First-principles data

crystal; case; method; remark; potential step at an applied field of -2 V/nm [mV]; potential step at an applied field of -1 V/nm [mV]; potential step at an applied field of -0.4 V/nm [mV]; potential step at an applied field of 0 V/nm [mV]; potential step at an applied field of 0.4 V/nm [mV]; potential step at an applied field of 1 V/nm [mV]
CuInP2S6-type monolayer of CuBiP2S6 in its polar form; the polar form is taken with its dipole pointing up, in an applied vertical field D/ε0, positive upward, atoms held fixed, steps are vacuum above minus below, without the applied field's own drop; LDA; not checked against measurements; -788.6; -260.6; 56.0; 267.1; 478.2; 794.9